According to BEEF-vdW, a P-on-S substitution (5-fold site) in RbUCuS$_3$ (Cmcm) (sublattice concentration 1/18) has a mean density of states in a window of roughly ±0.4 eV centred on E$_F$ of 0.601 states/eV per atom, a spin polarisation near the Fermi level of 99.25 %, a total magnetic moment per cell of 11 μ_B and a largest on-site spin moment of 2.047 μ_B. At the r²SCAN level, a Zr-on-Al substitution in PdAl$_2$ (Fm-3m) (sublattice concentration 1/16) shows a mean density of states in a window of roughly ±0.4 eV centred on E$_F$ of 0.414 states/eV per atom. According to vdW-DF-cx, Hf$_2$Zr$_2$CN (C2) has a mean density of states in a window of roughly ±0.4 eV centred on E$_F$ of 0.535 states/eV per atom. According to PBEsol, YMo$_2$W$_2$Cu$_3$O$_{12}$ (C2/m) has a mean density of states in a window of roughly ±0.4 eV centred on E$_F$ of 0.477 states/eV per atom and a spin polarisation near the Fermi level of 6.81 %. According to HSE12s, neutral interstitial H in WPd$_4$ (R-3m) (periodic cell with 35 atoms) has a mean density of states in a window of roughly ±0.4 eV centred on E$_F$ of 0.761 states/eV per atom. According to HSE06, Ti substituting for Mo (site 1 of 3) in Mo3VS3Se5 (P3m1) (1 in 9) has a mean density of states in a window of roughly ±0.4 eV centred on E$_F$ of 0.174 states/eV per atom, a spin polarisation near the Fermi level of -0.93 % and a largest on-site spin moment of 1.183 μ_B. At the r²SCAN level, Zr2Ni4AlSb (C2/m) shows a mean density of states in a window of roughly ±0.4 eV centred on E$_F$ of 0.506 states/eV per atom. According to optB86b-vdW, Yb3Si5 (P31m) has a mean density of states in a window of roughly ±0.4 eV centred on E$_F$ of 0.381 states/eV per atom. At the GFN1-xTB (tight binding) level, HfPt$_4$Se$_{10}$ (P-3m1) (remark: doubtful: it relaxed to a cell whose proportions differ from the given one's by over 8%) shows a mean density of states in a window of roughly ±0.4 eV centred on E$_F$ of 0.510 states/eV per atom. According to r2SCAN+SOC, Ti$_4$Ga$_2$CN (P-3m1) has a mean density of states in a window of roughly ±0.4 eV centred on E$_F$ of 0.385 states/eV per atom. At the SCAN+rVV10 level, W$_2$Ru$_5$Ir (I4/mmm) shows a mean density of states in a window of roughly ±0.4 eV centred on E$_F$ of 0.727 states/eV per atom. At the r²SCAN level, S substituting for O in Li8TaO6 (R-3) (4.17% S) shows a mean density of states in a window of roughly ±0.4 eV centred on E$_F$ of 0.290 states/eV per atom. At the r²SCAN level, Mo$_4$AlSi$_3$Ge$_4$ (Imm2) shows a mean density of states in a window of roughly ±0.4 eV centred on E$_F$ of 0.288 states/eV per atom and a mixing energy relative to MoAlGe and MoSiGe in the I4mm structure of -17.87 meV atom⁻¹. At the PBEsol level, Ti$_4$GaC$_2$ (Cmcm) shows a mean density of states in a window of roughly ±0.4 eV centred on E$_F$ of 0.530 states/eV per atom. According to PBEsol, a neutral Ge monovacancy (next to 3 Ni and 6 Ta) in TaNiGe (P-62m) (periodic cell with 27 atoms) has a mean density of states in a window of roughly ±0.4 eV centred on E$_F$ of 0.733 states/eV per atom. According to HISS, a neutral Ir vacancy (13-fold site) in TaIr3Al2 (P4/mmm) (24-atom cell) has a mean density of states in a window of roughly ±0.4 eV centred on E$_F$ of 0.253 states/eV per atom.